Calculated properties

Task: estimate the vdW-DF-cx result for GaBr2 (gallium dibromide) in No. 8.
Answer: calculated band-gap energy 2.87 eV

Task: estimate the PBEsol result for gold silver arsenide (Au2Ag6As) in No. 71.
Answer: cell volume per atom 16.9 Å3/atom

Task: estimate the r²SCAN+D3(BJ) result for epsilon-indium monoselenide (uniaxially strained by +2.4% along [11-20]).
Answer: cell volume per atom 29.9 Å3/atom

Q: What does r2SCAN give for intermetallic Au2AgSn4 in No. 166 (1.5 GPa)?
A: The cell volume per atom is 23.6 Å3/atom.

Q: What does r2SCAN give for potassium cadmium bismuth bromide (KCdBiBr6) in No. 149?
A: The formation energy from the elements is -1.30 eV/atom.

Q: What does PBEsol give for intermetallic Ru3NiAl4 in No. 65 (uniaxially strained by +1.6% along [001])?
A: The electronic density of states near the Fermi level (within about 0.2 eV) is 0.531 states/eV per atom, the strain energy per atom is 2.305 meV per atom and the axial stress under uniaxial loading (tensile positive) is 3.631 GPa.

Q: What does r²SCAN+rVV10 give for Lu2SeO5 in No. 39 (remark: doubtful: it includes the strain energy of another functional's geometry)?
A: The formation energy from the elements is -2.78 eV/atom.

Q: What does MACE-MPA-0+D3(BJ) (machine-learned potential) give for SnHBr3 in No. 173 (remark: without LO-TO splitting)?
A: The highest phonon wavenumber at q = 0 (without LO–TO splitting) is 1938 cm⁻¹.

Task: estimate the r²SCAN+D3(BJ) result for PrBr3 in Cmcm.
Answer: largest local magnetic moment (spin contribution) 1.874 μB

Task: estimate the PBEsol+SOC result for a sheet of GeSeTe (-1% biaxial strain in its plane) (remark: doubtful).
Answer: electron work function 5.03 eV

Q: What does PBEsol give for intermetallic TiMnIrPt in No. 47?
A: The magnetization M is 0.61 μB per atom.

Task: estimate the PET-OMat-S (machine-learned potential) result for intermetallic PdNiIn2 in No. 156.
Answer: cell volume per atom 19.3 Å3/atom

Q: What does rigid-ion Morse (force field) give for barium scandium oxide (Ba3Sc4O9) in No. 148 ((0001)-plane biaxial strain: -3%)?
A: The strain energy per atom is 25.83 meV per atom and the ⟨σ_∥⟩ (tension positive) is -9.908 GPa.

Q: What does r²SCAN+rVV10 give for C2BiO3 in No. 12?
A: The harmonic mean of the directional hole effective masses is 0.663 m_0.

Task: estimate the r2SCAN result for Zn4Mg4TeSSe6 in No. 8.
Answer: cell volume per atom 24.7 Å3/atom

Q: What does MGGAC give for hafnium zirconium vanadium telluride (HfZrVTe6) in No. 146?
A: The magnetization M is 0.19 μB per atom.

Q: What does r2SCAN give for HfZn3AlGa2 in C2/m (C2/m order with 33% unlike pairs)?
A: The formation energy from the elements is -0.18 eV/atom.

Task: estimate the MVS result for intermetallic CoPd5 in No. 187 ((0001)-plane biaxial strain: +1.6%, cell clamped out of plane).
Answer: magnetization M 0.65 μB per atom

Q: What does r2SCAN give for Al2GeS in No. 122?
A: The cell volume per atom is 21.8 Å3/atom.

Task: estimate the BEEF-vdW result for intermetallic CoMn3 in No. 129 (remark: doubtful: it includes the strain energy of another functional's geometry).
Answer: formation energy from the elements 0.11 eV/atom

Task: estimate the r2SCAN result for intermetallic Pd3Cu3Au2 in No. 65 ((001)-plane biaxial strain: +2%).
Answer: longest Cu–X distance (X = first-shell neighbor) 2.818 Å and strain perpendicular to the (001) plane -2.990 %

Task: estimate the r2SCAN result for Ag2AsOF5 in No. 44 ((001)-plane biaxial strain: +2%).
Answer: calculated minimum direct band gap 1.799 eV

Q: What does rev-vdW-DF2 give for yttrium lead carbide (Y2PbC) in No. 194 (remark: doubtful: it includes the strain energy of another functional's geometry)?
A: The formation energy from the elements is -0.59 eV/atom.

Q: What does r2SCAN give for strontium ruthenium zinc oxide (Sr2RuZnO6) in No. 87?
A: The lattice parameter along the a axis is 5.521 Å, the c lattice constant is 8.013 Å, the theoretical density is 5.951 g/cc and the average distance from each atom to its closest neighbor is 2.062 Å.